First-principles data

hydroxylated α-Al₂O₃(0001), with 15.3 bridging OH per nm², reaction O-SiH3* + H2O → O-SiH2(OH)* + H2 (co-reactant's ligand exchange; following O-H* + SiH3(NiPr2) → O-SiH3* + HNiPr2; the grafted Si is bonded to one O of the surface), slab area 1.37 nm² per cell by r²SCAN+rVV10 (remark: this method missed its lab check on barriers) -> reaction barrier with respect to the adsorbed initial state 1.66 eV, relative energy of the TS (separated reactants = 0) 0.98 eV, ΔE‡_rev (adsorbed products → TS) 2.28 eV
clean AlAs(001)-c(4×4)β, reaction Si2H6(g) → SiH3* + SiH3* (dissociative adsorption) at the two atoms of one dimer (bare As and bare As), the dimer is the middle one of its block, 1.28 nm² cell by rev-vdW-DF2//r²SCAN+rVV10 (remark: r2SCAN+rVV10 missed its lab check on barriers) -> reaction barrier with respect to the adsorbed initial state 1.69 eV, relative energy of the TS (separated reactants = 0) 1.34 eV, overall E_a (max. rise from any state to a later state) 1.69 eV
amorphous As2Se3, reaction Se-Se + HF → Se-F + H-Se of one molecule with one Se-Se bond, at the bond with the lowest transition state found by rev-vdW-DF2 on r²SCAN+rVV10 geometries (remark: barely checked against measurements; a learned potential made the glass; probably about 0.2 eV too low, to judge by coupled cluster on molecules; the attacked bond doesn't fully break; a higher saddle may lie on the way) -> E_a (from the molecule's lowest state next to the bond) 1.64 eV
otherwise H-covered Si(001)-2×1 with rebonded SB steps, reaction CH3* + H* → CH4(g) (recombinative desorption) at two neighbouring rebonded atoms at a step's foot (Si-CH3 and Ge-H), 4.73 nm² cell by RPBE//r²SCAN+rVV10 (remark: r2SCAN+rVV10 missed its lab check on barriers; a state with two lone dangling bonds may have a lower, spin-polarized form) -> E_a 2.54 eV, ΔE‡_rev (adsorbed products) 1.12 eV
adsorbate-free GaAs(110), etch step *GaF + HF(g) → *GaF-F + H (on 1 As) (HF splitting its H-F bond; once the site has reacted with 1 HF), supercell cross-section 1.35 nm² by r²SCAN+rVV10 (remark: not checked against measurements; a higher saddle may lie on the way; the saddle covers only a later part of the step) -> activation energy E_a with respect to the adsorbed reactant state 0.83 eV, relative TS energy (separated reactants = 0) -0.14 eV
amorphous Si3N4 with 4.3 NH2 and 4.3 NH per nm², reaction N-H* + SiH3(NiPr2) → N-SiH3* + HNiPr2 (first ligand exchange), 1.16 nm² cell by RPBE//r²SCAN+rVV10 (remark: r2SCAN+rVV10 missed its lab check on barriers; its edge-sharing tetrahedra may be unusually reactive; one patch of a glass that a learned potential made) -> reaction barrier with respect to the adsorbed initial state 1.50 eV, relative energy of the TS (separated reactants = 0) 1.99 eV, ΔE‡_rev (adsorbed products → TS) 1.91 eV, effective activation barrier E_eff (maximum height of any state above any preceding state, desorption included) 1.99 eV
α-quartz SiO2(10-10) with 7.6 vicinal silanols per nm², etch step (*O)Si(OH)3 + H2O(g) → *OH + Si(OH)4(g) (H2O breaking the last Si-O back bond; once the site has reacted with 2 H2O), 1.31 nm² cell by RPBE//r²SCAN+rVV10 (remark: r2SCAN+rVV10 missed its lab check on barriers) -> activation energy E_a with respect to the adsorbed reactant state 1.47 eV, relative TS energy (separated reactants = 0) 1.11 eV, ΔE‡_rev (adsorbed products → TS) 1.23 eV, ΔE_overall (maximum of later-state minus earlier-state energy, incl. desorption) 1.47 eV
CuCl surface with (110) orientation, ligand transfer Cl* + Zn(CH3)2 → CH3* + ZnCl(CH3), which hands CH3 to a top Cu atom (originally bonded to 3 Cl), 1.60 nm^2 surface supercell by HSE06-D3(BJ)//r²SCAN+rVV10 (remark: r2SCAN+rVV10 missed its lab check on barriers; a lower path may exist; the whole slab distorted, so it may not be the real surface) -> energy barrier from the adsorbed state 0.73 eV, transition-state energy vs. reactants at infinite separation 0.25 eV, barrier for the reverse step, starting from the adsorbed products 0.51 eV
uncovered W(110) surface, reaction NMe2* → MeN=CH2* + H* (ligand's decomposition on a metal; following HNMe2 → NMe2* + H), periodic surface cell, 1.13 nm² by RPBE//r²SCAN+rVV10 -> E_a 0.55 eV, activation energy for the back reaction 1.27 eV
otherwise H-terminated diamond (110) surface, reaction Br* + H* → HBr(g) (recombinative desorption) at two bonded surface atoms (C-Br and C-H), periodic surface cell, 1.07 nm² by HSE06-D3(BJ)//r²SCAN+rVV10 (remark: r2SCAN+rVV10 missed its lab check on barriers; a higher saddle may lie on the way; a lower path may exist; the products lie above the transition state; the saddle covers only part of the step; the saddle may be that of another motion; the surface rearranged as it relaxed) -> E_a 2.15 eV, ΔE‡_overall, largest rise from any state to a subsequent one, desorption step included 2.65 eV
hydroxylated monoclinic HfO₂(1̄11) surface bearing 2.3 terminal OH and 2.3 bridging OH per nm², reaction O-H* + SiI4 → O-SiI3* + HI (first ligand exchange), slab area 1.31 nm² per cell by r²SCAN+rVV10 (remark: this method missed its lab check on barriers; a higher saddle may lie on the way; the reference surface relaxed to a lower form; the saddle may be that of another motion; the surface rearranged as it relaxed) -> activation energy (from an intermediate) 0.70 eV, relative energy of the TS (separated reactants = 0) -1.16 eV, reverse barrier, transition-state energy minus that of an intermediate 1.23 eV, effective activation barrier E_eff (maximum height of any state above any preceding state, desorption included) 1.14 eV
clean (101̄0) facet of wurtzite-phase ZnO, reaction Si2Cl6 → SiCl3* + SiCl3* (dissociative adsorption; SiCl3 = trichlorosilyl), periodic surface cell, 1.34 nm² by ωB97M-V//r²SCAN+rVV10 (remark: r2SCAN+rVV10 missed its lab check on barriers) -> energy barrier measured from the adsorbed state 0.33 eV, saddle-point energy relative to the separated reactants -0.98 eV, activation energy for the back reaction 2.25 eV, effective energy barrier (largest climb from any state to any later state on the path) 0.33 eV
hydrogen-passivated Ge(100)-2×1 surface with one hydrogen atom on each dimer atom, etch step (*Ge)2(*GeH)Ge(CH3) + HCl(g) → (*Ge)2GeCl(CH3) + *GeH2 (HCl breaking the Ge-Ge dimer bond), supercell cross-section 1.28 nm² by RPBE//r²SCAN+rVV10 (remark: r2SCAN+rVV10 missed its lab check on barriers) -> activation energy E_a with respect to the adsorbed reactant state 1.46 eV, relative TS energy (separated reactants = 0) 1.52 eV, energy barrier for the reverse reaction 1.24 eV, overall reaction barrier, taken as the greatest climb from any state to one after it 1.52 eV
clean (110) face of SnO₂ in the tetragonal rutile structure, etch step F2(g) → F (on 1 O) + F (on 1 Sn) (F2 breaking its F-F bond), supercell cross-section 1.29 nm² by r²SCAN+rVV10 (remark: not checked against measurements; no saddle was found; sensitive to the slab's thickness) -> energy barrier measured from the path's initial state 0.00 eV
amorphous Si2N2O with 1.7 NH2, 3.4 OH and 3.4 NH per nm², etch step (*N)(*O)2Si(NH2) + HF(g) + NH3(g) → (*O)2SiF(NH2) + *NH + NH3(g) (HF breaking the Si-N back bond, with NH3 as the proton's relay), at the Si that starts bonded to O at 1.63, O at 1.64, N at 1.71 and N at 1.72 Å, whose 1.72 Å bond breaks, 1.18 nm² cell by r²SCAN+rVV10 (remark: this method missed its lab check on barriers; a higher saddle may lie on the way; a proton is already shared or passed in the adsorbed state; its edge-sharing tetrahedra may be unusually reactive; one patch of a glass that a learned potential made; one site of one small amorphous model; other bonds change too; the surface is metastable, as it has a lower form) -> activation energy E_a with respect to the adsorbed reactant state 1.29 eV
β-ZrF4(-111), ligand transfer F* + B(CH3)3 → CH3* + BF(CH3)2, which hands CH3 to a top Zr atom (originally bonded to 6 F), 1.80 nm² cell by HSE06-D3(BJ)//r²SCAN+rVV10 (remark: r2SCAN+rVV10 missed its lab check on barriers; a lower path may exist) -> energy barrier from the adsorbed state 1.03 eV, transition-state energy vs. reactants at infinite separation 0.68 eV, barrier for the reverse step, starting from the adsorbed products 0.23 eV, max_(i<j) (E_j − E_i) along the reaction path, including desorption 1.19 eV
otherwise clean (110)-oriented GaSb surface, reaction C2H5* → H* + C2H4(g) (β-hydride elimination; the group's β H atom goes to a surface Sb atom that is three or more bonds from its site) at two bonded surface atoms (Ga-C2H5 and bare Sb), periodic surface cell, 1.58 nm² by RPBE//r²SCAN+rVV10 (remark: not checked against measurements) -> E_a 1.97 eV, ΔE‡_rev (adsorbed products) 0.06 eV
uncovered Ta(110) surface, reaction CCTBA → CO* + C11H10Co2O5* (dissociative adsorption), periodic surface cell, 1.23 nm² by RPBE//r²SCAN+rVV10 (remark: r2SCAN+rVV10 missed its lab check on barriers) -> energy barrier measured from the adsorbed state 0.15 eV, saddle-point energy relative to the separated reactants -5.15 eV, activation energy for the back reaction 0.17 eV
Ru(101̄0) bearing 1.1 terrace Cl per nm², etch step *RuO2Cl + *Cl → RuO2Cl2(g) (the Ru is an adatom, and takes Cl from the terrace), 0.92 nm^2 surface supercell by RPBE//r²SCAN+rVV10 (remark: not checked against measurements; its electronic state is in doubt; r2SCAN+rVV10's magnetism here may be an artefact) -> E_a 0.53 eV, barrier for the reverse step, starting from the adsorbed products 0.01 eV, max_(i<j) (E_j − E_i) along the reaction path, including desorption 5.73 eV
Si(110) with a monolayer of hydrogen (one H bound to each top Si), reaction Si-H* + AlMe3 → Si-AlMe2* + CH4 (ligand exchange on a hydrogen-ended surface), slab area 1.25 nm² per cell by HSE06-D3(BJ)//r²SCAN+rVV10 with a CCSD(T) cluster correction (remark: not checked against measurements) -> reaction barrier with respect to the adsorbed initial state 1.41 eV, relative energy of the TS (separated reactants = 0) 0.92 eV, ΔE‡_rev (adsorbed products → TS) 1.76 eV, effective activation barrier E_eff (maximum height of any state above any preceding state, desorption included) 1.41 eV
adsorbate-free InP(110), etch step *InCl + Cl2(g) → *InCl-Cl + Cl (on 1 P), where Cl is shared with In (Cl2 splitting its Cl-Cl bond; once the site has reacted with 1 Cl2), 1.47 nm^2 surface supercell by r²SCAN+rVV10 (remark: not checked against measurements; a barrierless path may exist; a higher saddle may lie on the way; a lower path may exist; the saddle covers only a later part of the step) -> activation barrier relative to the initial state 0.55 eV, transition-state energy vs. reactants at infinite separation -2.42 eV
hydroxylated (0001) surface of hexagonal La₂O₃ with 10.0 OH groups per nm², reaction O-H* + ZnEt2 → O-ZnEt* + C2H6 (first ligand exchange), periodic surface cell, 1.20 nm² by r²SCAN+rVV10 (remark: this method missed its lab check on barriers) -> energy barrier measured from the adsorbed state 0.84 eV, saddle-point energy relative to the separated reactants -0.44 eV, ΔE‡_rev (adsorbed products) 1.66 eV, ΔE‡_overall, largest rise from any state to a subsequent one, desorption step included 0.84 eV
bare bixbyite In2O3(111), etch step (*Cl)2(*O)2(*OH)InCl → the surface without it + InCl3(g) (InCl3 leaving; once the site has reacted with 3 HCl), 1.78 nm² cell by r²SCAN+rVV10 (remark: not checked against measurements; a higher saddle may lie on the way; it's only for a move to another site; other bonds change too; the saddle covers only part of the step; the saddle may be that of another motion) -> E_act (from an intermediate) 1.17 eV, ΔE‡_rev (adsorbed products → TS) 0.91 eV, ΔE_overall (maximum of later-state minus earlier-state energy, incl. desorption) 3.04 eV
hydroxylated TiO₂ (anatase) (001), 4.7 terminal OH/nm^2, reaction OH* + H2S → SH* + H2O (surface group's replacement), periodic surface cell, 1.28 nm² by ωB97M-V//r²SCAN+rVV10 (remark: not checked against measurements) -> energy barrier measured from the adsorbed state 0.84 eV, saddle-point energy relative to the separated reactants 0.45 eV, ΔE‡_rev (adsorbed products) 0.38 eV, ΔE‡_overall, largest rise from any state to a subsequent one, desorption step included 1.07 eV